First-principles data

Li3Cr2O5 (P1) by r2SCAN+U -> maximum magnetic moment on an individual atom 2.35 μB, saturation magnetic polarisation Js 0.00 T, magnetic energy difference ΔE = E_other − EFM (lowest-energy other order) -3 meV per magnetic atom
NiSr2PoO6 (C2/m) by r2SCAN+U -> calculated Eg^dir 0.79 eV
ScRbTe2 (P-3m1) by r2SCAN+rVV10 -> calculated band gap 1.14 eV
Os3FeNd2B4 (C2), no spin by PBE -> bulk modulus B0 184 GPa